First-principles data

[rSCAN] Fe3Ni2 [P-3m1]: density of states within about 0.2 eV of the Fermi level = 0.631 states/eV per atom, spin polarisation near the Fermi level = -56.62 %, largest spin moment on one atom = 3.093 μB; vs measured: Fe0.6Ni0.4 (alloy, Fm-3m): ordered moment 2.44 μB (polycrystal, for Fe, 298 K, disordered, neutron scattering)
[GGA-PBEsol] KRuO3 [P2_1/m]: density of states within about 0.2 eV of the Fermi level = 0.622 states/eV per atom, largest spin moment on one atom = 0.420 μB
[r²SCAN] Zr2TaS6 [C2/m]: density of states within about 0.2 eV of the Fermi level = 0.323 states/eV per atom
[MS-PBEl] L12 VRh3: density of states within about 0.2 eV of the Fermi level = 0.507 states/eV per atom, mean Fermi velocity = 5.157 10⁵ m/s
[MS-PBEl] V6AlSn [Pm-3] (remark: doubtful: the cells may be in different spin or electronic states, so their differences needn't come from the stated change): density of states within about 0.2 eV of the Fermi level = 1.269 states/eV per atom
[GGA-PBEsol] RuCoAg2Al6 [P3m1], -1.2% biaxial strain in the (10-10) plane: density of states within about 0.2 eV of the Fermi level = 0.349 states/eV per atom, energy relative to the unstrained cell = 3.561 meV/atom, mean in-plane stress, positive in tension = -3.045 GPa
[r2SCAN+rVV10] MgTaCoAu [P4mm]: density of states within about 0.2 eV of the Fermi level = 0.769 states/eV per atom, mean Fermi velocity = 3.339 10⁵ m/s
[vdW-DF3-opt1] Y3NiZn2Al3 [P-62m], +1% uniaxial strain along [0001]: density of states within about 0.2 eV of the Fermi level = 0.725 states/eV per atom, energy relative to the unstrained cell = 0.208 meV/atom, uniaxial stress, positive in tension = 0.211 GPa